First-principles data

* H-passivated Si(111) (one H per top Si atom) in which 2.6 H/nm² have been swapped for Cl, removal of one surface atom as SiCl2(g), 1.15 nm² cell: rev-vdW-DF2//r²SCAN+rVV10 (remark: not checked against measurements; an upper bound) ΔE<sub>removal</sub> at the most favorable site found, with any ligands drawn from the surface 6.15 eV